Computed values

Task: estimate the r²SCAN on HSE06 geometries result for B replacing Mg next to Na replacing Mg in rock-salt magnesium oxide (charge -1, spin 1/2, about Cs symmetry, nucleus: O with 5 Mg at 1.95 to 2.05 Å, 2.75 Å from the atom with the most spin, mean of 2 alike).
Answer: nuclear quadrupole coupling constant of ¹⁷O 1.66 MHz and local spin population from Voronoi analysis 0.042 electrons

Task: estimate the HSE06 ΔSCF on r²SCAN geometries result for F replacing O next to Sc replacing Hf in monoclinic hafnia (P2_1/c) (charge 0, on the O site with 3 Hf at 2.04 to 2.14 Å, atom: Hf with 6 O at 2.03 to 2.22 Å and 1 F at 2.13 Å, 2.1 Å from the defect) (remark: such values missed their lab check, which had only other elements; the frozen core may make Hf's shifts 10 to 20% too large).
Answer: Hf 4f binding energy shift with respect to the pristine bulk 0.30 eV

Q: What does B3LYP-D4/C-PCM give for transition state no. 3 for the aqueous hydrolysis of the Si-Ge bond in the SiGe cluster model Si(GeH3)(OH)F-GeH3 by H2O (3 further explicit waters, in pure water, associative path; at this point: 2 H transfers)?
A: The Si–Ge(leaving group) distance is 4.177 Å and the absolute value of the imaginary frequency is 1024 cm^-1.

Q: What does r²SCAN+rVV10 give for O replacing Te in α-germanium telluride (R3m)?
A: The minimum O–Ge interatomic distance in charge state -3 is 1.90 Å, the Δr(O) from the lattice site, q = -3 is 1.16 Å, the minimum O–Ge interatomic distance in charge state -4 is 1.93 Å and the Δr(O) from the lattice site, q = -4 is 1.34 Å.

Q: What does r²SCAN+rVV10 on r²SCAN geometries give for the recoil ejection of MoN from the surface of clean Mo(110) + 1.2 N/nm² (kick along the outward normal to the group MoN as a whole with ligands that it shared with its neighbours, which has 10 Mo-Mo and 3 N-Mo bonds to the surface and whose Mo lies 1.10 Å below the highest atom, 0.84 nm² cell at 0 K) (remark: the same calculation in r2SCAN missed its lab check on differences between elements' cohesive energies)?
A: The frozen-fragment dissociation energy for loss of neutral MoN is 12.91 eV.

Q: What does optB88-vdW//rev-vdW-DF2 give for NH3* dissociation to NH2* + H* on F/Rh(111) with 11.9 F atoms/nm² (simulation cell of 1.01 nm² in the surface plane) (remark: the same calculation in rev-vdW-DF2 missed its lab check on clean surfaces' barriers; any barrier to entering the layer is left out)?
A: The transition-state energy referenced to the vapor-phase reactant is 0.36 eV.

Task: estimate the hybrid DFT (HSE06) result for an interstitial N atom in ordered Hf0.5Zr0.5O2 (Cmmm) (remark: this charge state isn't settled).
Answer: minimum N–Zr interatomic distance in charge state -5 2.12 Å

Q: What does PBE0-D3(BJ) on r²SCAN+rVV10 geometries give for the reaction Sn-O + HBr → Sn-Br + H-O of one molecule with one Sn-O bond in amorphous SnO2 (lowest found in a search over such bonds) (remark: the same calculation in r2SCAN+rVV10 missed its lab check on reaction energies; a learned potential made the glass; the search is unsure in glasses with a metal; includes a lasting rearrangement of the glass)?
A: The reaction energy relative to the gas-phase molecule and the pristine glass (negative = exothermic) is -0.21 eV.

Task: estimate the DFT (r2SCAN) result for O_i in a-In-Ga-Zn-O (In:Ga:Zn = 3:1:2) (site hosting a peroxo group at defect charge 0, one O neighboring Zn at 1.93 Å and In at 2.44 Å, its partner three In at 2.27, 2.31 and 2.32 Å, Fermi level at the bottom of the conduction band, with respect to 1/2 O2) (remark: a learned potential made the glass; not checked against measurements, and a related check on crystals missed; a single hole may be bound too weakly; one site in one model; includes a lasting rearrangement of the glass; a lower form of another sort isn't counted; the holes would rather be in the valence band).
Answer: formation energy in charge state -1 0.38 eV

Task: estimate the r²SCAN ΔSCF on r²SCAN+rVV10 geometries result for a C atom (in C4H10AlO4; bonded to 3 H and Al) of the adsorbed product of the step O-AlMe(OiPr)* + O3 → O-AlMe(OCMe2-OOOH)* (earlier: AlMe2(OiPr) monomer binds at O-H and loses Me as CH4) on (101) surface of α-cristobalite SiO2 with a single-silanol density of 4.9 nm⁻² (coverage = 0.61/nm2) (remark: not checked against measurements; the product may have lower forms).
Answer: initial-state part of the C 1s shift (relative to C bonded to 3 H and Al in gaseous AlMe2(OiPr)) -0.09 eV

Q: What does PBEsol ΔSCF on r²SCAN geometries give for Hf replacing Y in cubic yttria (Ia-3) (charge -1, on the Y site with 6 O at 2.25 to 2.33 Å, atom: Hf with 6 O at 2.08 to 2.76 Å, part of the defect) (remark: such values missed their lab check, which had only other elements; the frozen core may make Hf's shifts 10 to 20% too large)?
A: The Hf 4f XPS chemical shift vs. Hf on the Y site (q = +1) is -1.36 eV.

Task: estimate the G0W0@ωB97X-D3(BJ)//ωB97X-D3(BJ) result for gaseous Si(CF3)F2 (name: difluoro(trifluoromethyl)silicon) (remark: not checked against measurements).
Answer: negative of the energy of occupied level 7 relative to vacuum, counted from the highest, degenerate levels grouped 17.0 eV, negative of the energy of occupied level 8 relative to vacuum, counted from the highest, degenerate levels grouped 17.3 eV, negative of the energy of occupied level 9 relative to vacuum, counted from the highest, degenerate levels grouped 17.7 eV, negative of the energy of occupied level 10 relative to vacuum, counted from the highest, degenerate levels grouped 18.4 eV, negative of the energy of occupied level 11 relative to vacuum, counted from the highest, degenerate levels grouped 19.5 eV and negative of the energy of occupied level 12 relative to vacuum, counted from the highest, degenerate levels grouped 20.5 eV

Q: What does hybrid DFT (HSE06) give for Rh replacing Si in beta-silicon nitride (charge 0, spin 1/2, about Cs symmetry, nucleus: N with 2 Si at 1.69 to 1.71 Å and 1 Rh at 1.95 Å, 1.95 Å from the atom with the most spin, mean of 2 alike)?
A: The a_iso(¹⁴N) is 6.87 MHz, the axial part b of the ¹⁴N hyperfine interaction (A∥ = a_iso + 2b) is 5.52 MHz, the e²Qq/h (¹⁴N) is -2.79 MHz, the electric field gradient asymmetry parameter is 0.85, the local spin population from Voronoi analysis is 0.091 electrons and the local s-channel spin population (PAW-sphere projection) is 0.004 electrons.

Task: estimate the r²SCAN+rVV10 result for an isolated Si atom on TiN(111) capped with a complete layer of F on the lattice sites of the next N layer (remark: not checked against measurements; the adatom is metastable, as it's lower once it enters or rearranges the surface; functionals disagree on its spin; an idealized termination).
Answer: ΔE_ads from the free atom (negative = exothermic) -1.676 eV

Q: What does harmonic transition-state theory on RPBE//rev-vdW-DF2 give for the reaction Ru(CH2CHCH2)2(cod)* + O* → Ru(CH2CHCH2)(CH2CHCH)(cod)* + OH* on Ru(0001) precovered with 7.5 O per nm² (1.59 nm² cell, cod: 1,5-cyclooctadiene) (remark: may be too fast, as any rise to the separated fragments isn't counted)?
A: The lg(kf/s⁻¹) at 200 °C, site-normalised, unit coverages is -1.0, the lg(kf/s⁻¹) at 300 °C, site-normalised, unit coverages is 1.3 and the lg(kf/s⁻¹) at 400 °C, site-normalised, unit coverages is 3.0.

Task: estimate the r²SCAN+rVV10 result for the band of the bend of NH bonded to three Ga (12 modes per cell) on GaN(10-10), with one F on each top Ga and one H on each top N (lateral cell size 1.0 nm²) (remark: not checked against measurements).
Answer: IR intensity per cell with the field normal to the surface 10 km/mol